| Compound | Case | Theory | Remark | Mean energy of the second-lowest Ti d level in the conduction band above the valence band edge [eV] | Bottom of the second Ti d level from the bottom in the conduction band, referenced to the valence band maximum [eV] | top of the second-lowest Ti d level in the conduction band above the valence band edge [eV] | Occupation of the second-lowest conduction-band Ti d level [%] | Fraction of the second-lowest Ti d conduction-band state localized on Ti [%] |
|---|---|---|---|---|---|---|---|---|
| heavily doped Si (Fd-3m) with Ti substituting for 1.56% of the host atoms (7.7×10²⁰ cm⁻³) | periodic array of neutral dopants, at the undoped r2SCAN lattice, no spin-orbit coupling | HSE06 on r²SCAN geometries | not checked against measurements | 2.25 | 2.20 | 2.29 | 0.0 | 40 |